[ωB97M-V/SMD//B3LYP-D4 with 12 explicit outer waters plus a DLPNO-CCSD(T) correction found without them] the aqueous equilibrium [SnF2(OH)2(H2O)2] ⇌ [SnF2(OH)3(H2O)]⁻ + H⁺ (remark: the same calculation in ωB97M-V/SMD missed its lab check; the method's mean absolute error on like measurements is 1.9 log units): pKa at 25 °C = 5.2